formula  space group  method  calculated E_gap [eV]  experiment
FeGaN₂  Pna2₁, No. 33  HSE06  3.24  -
NaMoO₃  P-1, No. 2  HSE06  1.85  -
Al₂S₃  I4₁/amd, No. 141  r2SCANh  2.65  Al2S3 (α, P61): band gap = 4.1 eV (300 K)
Lu₄SnGe₂O₁₂  Cm, No. 8  HSE06  4.52  -